DFT results

crystal	space group	system	theory	atomic volume [A^3/atom]
Sr2NbN3	C2/c	-	r2SCAN	17.7
Ta2SnS4Se2	P3m1	-	r2SCAN+D3(BJ)	21.9
MnFe4Ni3	C2	-	PET-OMat-S (machine-learned potential)	11.0
InSiO	R-3m	-	r2SCAN	16.1
Sr3Ca3HfO8	C2/m	ε_[001] = -2%, uniaxial	CHGNet 0.3.0 (machine-learned potential)	16.2
UCo6Ge6	P6/mmm	-	SevenNet-l3i5 (machine-learned potential)	14.0
Co5Ni2Si2Ge2	P3m1	-	LDA	11.1
Sr2CdPBi	P21/m	-	HISS	33.3